diamond cubic silicon (space group Fd3̄m), iron interstitial defect complexed with a gold substitutional, charge +1, spin 1, about Cs symmetry, nucleus: Au with 4 Si at 2.33 to 2.49 Å and 1 Fe at 2.59 Å, part of the defect, 2.59 Å from the atom with the most spin | HSE06 (remark: transition-metal guests' couplings missed their lab check; may be spin-contaminated; the orbital term is left out, and may be large) | isotropic hyperfine parameter a for ¹⁹⁷Au: 25.9 MHz | dipolar part T of the ¹⁹⁷Au hyperfine coupling (A∥ = a_iso + 2T): -5.39 MHz